Compound, System, Theory, Remark, Result
interstitial H near the interface of amorphous HfO2 on amorphous Al2O3, "5.8 Å into the amorphous HfO2 from interface 1, bonded to 1 O at charge +1, bonded to 3 Hf at charge -1", r²SCAN, "one site in one model; a metastable level in HSE06; the H stays a proton, with its electrons on the stack's own atoms; the same calculation in HSE06 missed its lab check", "E(+1/0) − EV, with EV of amorphous HfO2 4.03 eV"
O interstitial near the amorphous HfO2/amorphous In2O3 interface, "d = 5.0 Å from interface 2 into a-In2O3, first shell: 2 In / 1 O (charge +2), 3 In (charge -2)", HSE06, one site in one model; one charge is only metastable; the glass itself may hold the carrier; includes a wider rearrangement of the stack; the defect moves or rebonds away from this site; not converged with the cell's size; this method missed its lab check, "E(0/-2) − EV, with EV of amorphous HfO2 2.16 eV; trap level (0/-2) below EC of a-HfO2 3.40 eV"
"substitutional silicon (Si_Hf) near the interface in an amorphous HfO2-on-SiO2 stack, both layers amorphous", "a-HfO2 side, 0.3 Å from interface 2, site with 7 O nearest neighbors", HSE06, one site in one model; a metastable level; the glass itself may hold the carrier; not converged with the cell's size; this method missed its lab check, "E(+1/0) − EV, with EV of amorphous HfO2 0.56 eV; trap level (+1/0) below EC of a-HfO2 4.99 eV; E(+1/0) − EV, with EV of amorphous SiO2 1.03 eV; trap level (+1/0) below EC of a-SiO2 6.44 eV; E(0/-1) − EV, with EV of amorphous HfO2 5.32 eV; trap level (0/-1) below EC of a-HfO2 0.23 eV"